DFT results

B1 MgSe(0 0 1) surface, 8.2 Å thick film
functional: SCAN
E_vac − E_VBM: 5.62 eV

Cl4 H2 Mg3(1 0 0) surface [I4/mmm], 3.6 Å thick film
functional: HSE06@PBE
E_vac − E_VBM: 8.37 eV

KCaCO3F [P-6m2], (11-20) surface, 10.3 Å film
functional: r2SCAN
E_vac − E_VBM: 6.02 eV

β-Mg2Si(1 1 1) surface, 18.3 Å thick film
functional: HSE06@PBE
E_vac − E_VBM: 3.50 eV

rutile-type SiO2(0 0 1) surface, 6.7 Å thick film
functional: PBE+D3(BJ)
E_vac − E_VBM: 6.90 eV
observed: SiO2 (amorphous): ionisation energy = 9.4 eV

Ca4 Sb2 Se1(11-20) surface [P-6m2], 7.4 Å thick film
functional: PBE
E_vac − E_VBM: 3.25 eV

Al2 In1 P3(11-20) surface [P3m1], 7.9 Å thick film
functional: PBEsol
E_vac − E_VBM: 5.60 eV

AlAs, (110) film, about 8 Å thick, with Sb for the outermost As
functional: r2SCAN
E_vac − E_VBM: 4.96 eV